PdAg2O3 (R3c, #161) | r2SCAN | mass density: 7.67 g/cm^3 | energy relative to competing phases: 28 meV atom⁻¹ | cohesive energy: 3.36 eV/atom
BiAlSe2 (R-3m) | r2SCAN | mass density: 6.51 g/cm^3 | energy relative to competing phases: 94 meV atom⁻¹ | cohesive energy: 3.40 eV/atom | DOS at EF: 0.13 per eV per atom
ZrRa2Si2O8 (P-3, #147) | r2SCAN | mass density: 5.29 g/cm^3 | energy relative to competing phases: 44 meV atom⁻¹ | cohesive energy: 6.37 eV/atom
ThBiNd2LaO4Te (P4mm, #99) | HSE06 | mass density: 8.16 g/cm^3 | energy relative to competing phases: 65 meV atom⁻¹